Calculated properties

(111) surface of germanium with every outermost atom terminated by a single hydrogen atom, etch step (*Ge)GeH2Cl → *GeH + GeHCl(g) (GeHCl leaving), simulation cell of 1.25 nm² by r2SCAN+rVV10 → zero-point correction to the reaction energy to the separated products -0.09 eV
(101)-oriented α-cristobalite SiO2 with 4.9 single surface silanol groups per square nanometer, etch step (*O)3SnF + HF(g) → (*O)2SnF2···*OH (HF adding across the Sn-O back bond; Sn in place of the reacting Si atom), simulation cell of 1.63 nm² by r2SCAN+rVV10 (remark: the product has a lower form) → vibrational zero-point correction to the product energy with respect to the infinitely separated reactants 0.11 eV